First-principles data

Within r2SCAN, rhombohedral Zr2Mn3Co3Ir2 [No. 166] is found to have a net magnetic moment μ of 1.48 μ_B/atom.
monoclinic K2Mn7S8 [No. 5] was studied in r2SCAN, where its calculated band gap equals 1.94 eV.
hexagonal Gd2Os3Ir [No. 194] was studied in r2SCAN, where its E_form equals -0.41 eV/atom.
cubic La3BeO [No. 221] was studied in r2SCAN, where its mean atomic volume equals 24.8 Å³/atom.